formula  system  functional  remark  quadrupole coupling constant CQ(²⁷Al) [MHz]  Voronoi atomic spin population ρ [electrons]
AlN  Sr dopant on an Al site, charge +2, spin 3/2, about Cs symmetry, nucleus: Al with 4 N at 1.85 to 1.94 Å, 1.94 Å from the atom with the most spin, mean of 2 alike  DD-PBE0 on HSE06 geometries  the ground state is unsure  9.74  -0.001
sapphire (Al2O3)  Be dopant on an Al site, charge +2, spin 3/2, about C3 symmetry, nucleus: Al with 6 O at 1.83 to 2.00 Å, 2.0 Å from the atom with the most spin  DD-PBE0 on HSE06 geometries  -  6.76  -0.016